Computed values

crystal & space group & case & functional & remark & result \\
\hline
GeP & R$\bar{3}$m & using the SiP cell parameters & r2SCAN+D3(BJ) & - & electronic density of states near the Fermi level (within about 0.2 eV) 0.037 states/eV per atom; Hill shear modulus 40.15 GPa; aggregate Young's modulus Y (VRH) 97.44 GPa; elastic constant C$_{11}$ 192.8 GPa; elastic constant C$_{12}$ 48.39 GPa; elastic constant C$_{13}$ 17.92 GPa \\
Mo$_{4}$Rh$_{3}$Ni$_{3}$ & P3m1 & - & optPBE-vdW & - & electronic density of states near the Fermi level (within about 0.2 eV) 1.396 states/eV per atom; spin polarization near the Fermi level -3.49 %; highest spin moment of any atom 0.167 μB \\
MgBiF$_{6}$ & C2/m & - & rev-vdW-DF2 & - & electronic density of states near the Fermi level (within about 0.2 eV) 0.540 states/eV per atom \\
GaB$_{3}$N$_{3}$As & P3m1 & - & DFT (PBEsol) & - & electronic density of states near the Fermi level (within about 0.2 eV) 0.103 states/eV per atom; Hill shear modulus 113.7 GPa; aggregate Young's modulus Y (VRH) 290.1 GPa; elastic constant C$_{11}$ 331.8 GPa; elastic constant C$_{12}$ 168.0 GPa; elastic constant C$_{13}$ 95.83 GPa \\
IrMn7 & Fm-3m & - & OFR2 & doubtful & electronic density of states near the Fermi level (within about 0.2 eV) 1.180 states/eV per atom; spin polarization near the Fermi level 5.42 %; highest spin moment of any atom 2.615 μB \\
Ca$_{2}$MgRhO$_{6}$ & R$\bar{3}$ & using the Sr$_{2}$MgRhO$_{6}$ cell parameters & v2-sregTM & - & electronic density of states near the Fermi level (within about 0.2 eV) 0.208 states/eV per atom; spin polarization near the Fermi level 8.66 %; highest spin moment of any atom 1.387 μB \\
SrHg2P2 & P-3m1 & - & r2SCAN meta-GGA & - & electronic density of states near the Fermi level (within about 0.2 eV) 0.041 states/eV per atom \\
Au$_{5}$Ag$_{4}$Bi & P3m1 & - & BEEF-vdW & - & electronic density of states near the Fermi level (within about 0.2 eV) 0.318 states/eV per atom \\